DFT results

We ran r²SCAN on WPd₂Cu (P4/mmm) and found that its average Bader charge of W is 0.75 e, its average Bader charge of Pd is -0.45 e and its average Bader charge of Cu is 0.16 e. When ZnAu2SiTe4 (I-42m) is calculated with r2SCAN+rVV10, the mean energy of the filled tellurium 5s states measured from the Fermi level is -12.19 eV, the per-atom electron population of the occupied Te(5p) states is 4.5 and the mean energy of the filled tellurium 5p states measured from the Fermi level is -3.73 eV. We ran r²SCAN on Co₅In₆ (Immm) and found that its N(EF) is 0.41 per eV per atom. We ran r²SCAN on TmHg (Pm3̄m) and found that its 11 component of the elastic stiffness tensor in Voigt notation is 107 GPa, its 12 component of the elastic stiffness tensor in Voigt notation is 65.8 GPa and its 44 component of the elastic stiffness tensor in Voigt notation is 43.7 GPa. We ran r2SCAN + SOC on MnPd₅Sb (P4/mmm) and found that its spin magnetization is 0.46 T. When SrIr₂Sn₂ (P4/nmm) is calculated with r²SCAN, the N(EF) including spin-orbit coupling is 0.47 per eV per atom. When ScAlGe (Pnma) is calculated with r²SCAN, the reflection dip wavelength λ_dip is 560 nm and the dip reflectance is 51 %. We ran r²SCAN on Hf₃Ni₂Ru (P4/mmm) and found that its mean imaginary part of the interband dielectric function from 800 to 2500 nm is 33. We ran r²SCAN on BaCa₂F₆ (C2/m) and found that its elastic shear modulus is 14.1 GPa, its Young's modulus E is 37.9 GPa, its negative ratio of transverse to axial strain is 0.34, its volumetric mass density is 3.18 g cm⁻³, its bulk modulus (K) is 40.2 GPa and its elastic anisotropy index Aᵁ is 6.9. We ran GW (G₀W₀@r2SCAN) on Ba2BiInSe5 (Cmc21) and found that its calculated VBM–CBM gap is 2.1 eV. When Ba2BiInSe5 (Cmc21) is measured, the band gap is 1.4 eV. We ran r²SCAN on Cs₂PO₃F (Pnma) and found that its minimum phosphorus–oxygen bond distance d_min is 1.51 Å, its minimum phosphorus–fluorine bond distance d_min is 1.65 Å, its minimum cesium–oxygen bond distance d_min is 3.03 Å and its minimum cesium–fluorine bond distance d_min is 3.16 Å. When Mn₄Pd₅Cu (Pmmm) is calculated with r²SCAN, the worst-axis ρ0λ is 41.3 ×10⁻¹⁶ Ω m². When Y₆Ge₂C (P2₁/c) is calculated with r²SCAN, the per-atom electron population of the occupied Y(4d) states is 1.9, the mean energy of the filled yttrium 4d states measured from the Fermi level is -1.87 eV, the per-atom electron population of the occupied Ge(4s) states is 1.4, the mean energy of the filled germanium 4s states measured from the Fermi level is -8.51 eV, the per-atom electron population of the occupied Ge(4p) states is 3.3 and the mean energy of the filled germanium 4p states measured from the Fermi level is -2.26 eV. When La₆Al₂SiSe₁₄ (P3) is calculated with r2SCAN+rVV10, the avg. Bader vol. (La) is 21.6 Å³, the avg. Bader vol. (Al) is 5.9 Å³, the avg. Bader vol. (Si) is 7.9 Å³ and the avg. Bader vol. (Se) is 32.4 Å³. When Mg₂RhSi (P6₃/mmc) is calculated with r²SCAN, the spectral reflectance R(λ) at 450 nm is 55 %, the spectral reflectance R(λ) at 550 nm is 56 %, the spectral reflectance R(λ) at 633 nm is 51 % and the spectral reflectance R(λ) at 650 nm is 51 %. We ran r2SCAN+rVV10 on Ba₅LaTe₆ (C2/m) and found that its 11 component of the elastic stiffness tensor in Voigt notation is 62.2 GPa, its 12 component of the elastic stiffness tensor in Voigt notation is 18.7 GPa, its 13 component of the elastic stiffness tensor in Voigt notation is 28.1 GPa, its 22 component of the elastic stiffness tensor in Voigt notation is 62.5 GPa, its 23 component of the elastic stiffness tensor in Voigt notation is 28.1 GPa and its 33 component of the elastic stiffness tensor in Voigt notation is 52.6 GPa. When NiIr4CuGa2 (P4/mmm) is calculated with r²SCAN, the Im ε_inter at ħω = 0.5 eV is 30, the Im ε_inter at ħω = 0.75 eV is 43, the Im ε_inter at ħω = 1 eV is 33, the Im ε_inter at ħω = 1.25 eV is 23, the Im ε_inter at ħω = 1.5 eV is 22 and the Im ε_inter at ħω = 2 eV is 22. We ran r2SCAN+rVV10 on Ba₂AgAs (R3̄m) and found that its effective mass of electrons is 0.37 m₀. We ran r2SCAN + SOC on Mg3N2 (Ia-3) and found that its valence-band spin splitting is 0.00 meV, its valence-band spin-splitting coefficient α is 0.00 eV Å, its magnitude of the conduction-band spin splitting is 0.00 meV and its spin-splitting coefficient α for conduction electrons is 0.00 eV Å. We ran r2SCAN+U on LaW₈O₂₄ (I4/mmm) and found that its electric field gradient Vzz at La is 0.78 ×10²¹ V/m², its EFG asymmetry parameter η at the La site is 0.00, its magnitude of the La quadrupole coupling constant is 3.88 MHz, its highest La NQR frequency is 0.832 MHz, its electric field gradient Vzz at W is -3.62 ×10²¹ V/m² and its EFG asymmetry parameter η at the W site is 0.20. When Cr2CoC (Pnma) is calculated with r²SCAN, the logarithmic volume derivative of the magnetic moment is 2.16 and the bulk modulus (K) is 171 GPa. We ran r2SCAN shifted to the HSE06 gap on Ra₂GdAg₅S₆ (C2/m) and found that its calculated onset energy in excess of the band gap Eg is 0.25 eV, its E_onset (direct absorption, α = 10/μm) is 3.19 eV, its absorption coefficient at 589 nm from direct transitions is 0.00 per μm and its photovoltaic efficiency limit of a 0.5 μm film from direct optical transitions is 12.4 %. When CaLaNi₂Ge₄ (Amm2) is calculated with r²SCAN, the reflection dip wavelength λ_dip is 440 nm and the dip reflectance is 40 %. When SmNiGe₃ (Cmmm) is calculated with r²SCAN, the small-sphere absorption in water over the 400–700 nm range is 14 μm²/μm³ and the small-sphere absorption in water over the 700–1350 nm range is 4.4 μm²/μm³.